DFT results

1. rhombohedral Ba$_{2}$SrCu$_{3}$As$_{3}$ (R32, no. 155): PBEsol+D3 (remark: doubtful: it includes the strain energy of another functional's geometry) mixing energy relative to SrCuAs and BaCuAs in the P-6m2 structure 10.18 meV/atom